Computed values

At the r2SCAN+rVV10 level, InOBr (Pmmn) shows an absolute value of eQV_zz/h at the oxygen nucleus of 1.90 MHz, a highest-frequency O NQR line of 0.552 MHz, a bromine electric field gradient (Vzz) of -23.6 ×10²¹ V/m², an EFG asymmetry parameter η at the Br site of 0.02, an absolute value of eQV_zz/h at the bromine nucleus of 176 MHz and a highest-frequency Br NQR line of 88.2 MHz.
According to r2SCAN, Sr₉Tl₄H (No. 87) has a CIELAB lightness L* of 76, an a* coordinate in CIELAB color space of 2, a CIELAB b* (+ yellow, − blue) of 4 and a C* value in CIELAB color space of 5.
According to r2SCAN+rVV10, LaRhBr (No. 166) has a 400–700 nm absorption cross section per volume of a sphere in water in the small-particle limit of 17 μm²/μm³ and a 700–1350 nm absorption cross section per volume of a sphere in water in the small-particle limit of 1.5 μm²/μm³.
At the r2SCAN+rVV10 level, C19H11Cl2MnN3 (P-1) shows an average Bader volume of Mn of 12.5 Å³, an average Bader volume of C of 9.9 Å³, an average Bader volume of N of 13.9 Å³, an average Bader volume of H of 6.8 Å³ and an average Bader volume of Cl of 36.1 Å³.
According to r2SCAN+rVV10, ordered Mg₀.₂Hg₀.₈Se (No. 119) has a K0 of 50 GPa.
At the r2SCAN level, Pd₈Ge₂Si (No. 12) shows an imaginary dielectric function ε2 (interband only) at 0.5 eV of 54, an imaginary dielectric function ε2 (interband only) at 0.75 eV of 24, an imaginary dielectric function ε2 (interband only) at 1 eV of 19, an imaginary dielectric function ε2 (interband only) at 1.25 eV of 21, an imaginary dielectric function ε2 (interband only) at 1.5 eV of 23 and an imaginary dielectric function ε2 (interband only) at 2 eV of 20.
According to r2SCAN+U+rVV10, MnSO4·4H2O (P21/c) has a number of 2p electrons per oxygen atom in filled states of 5.0 and an occupied O 2p band centre relative to the VBM of -4.53 eV.
At the r2SCAN shifted to the HSE06 gap level, Li₂SrNb₂O₇ (No. 63) shows an a-axis refractive index at 589 nm of 2.19, a refractive index at 589 nm for light polarized along b of 2.18 and a n (E ∥ c, λ = 589 nm) of 2.17.
According to r2SCAN, NaLaMgTeO6 (P21/m) has an effective hole mass parallel to b of 1.7 m_e, a mh* (3° from a) of 2.6 m_e and a hole effective mass mh* at 3° from the (001) normal of 3.9 m_e.
According to r2SCAN, La₄Pt₂Ga₅ (No. 10) has a number of 5d electrons per lanthanum atom in filled states of 2.1, a barycentre of the filled part of the La 5d band referenced to the Fermi energy of -2.43 eV, a number of 4f electrons per lanthanum atom in filled states of 0.2, a barycentre of the filled part of the La 4f band referenced to the Fermi energy of -1.73 eV, a number of 5d electrons per platinum atom in filled states of 8.9 and a barycentre of the filled part of the Pt 5d band referenced to the Fermi energy of -3.52 eV.
According to r2SCAN+U+rVV10, KCaVCl₆ (No. 163) has an n-type DOS effective mass of 4.5 m_e, a conduction band effective density of states Nc at 300 K of 2.4e+20 per cm³, an E(next same-spin CB) − E(lowest CB) of 0.00 eV, an energy of the opposite-spin conduction band minimum above the CBM of 1.22 eV, a hole effective mass of 13 m_e and a hole density-of-states effective mass of 9.0 m_e.
At the r2SCAN+SOC level, MgZn2S3 (Imm2) shows a spin-orbit split-off energy of 0.061 eV, a SOC-induced valence-band spin splitting of 0.00 meV and a conduction-band spin splitting Δc of 0.00 meV.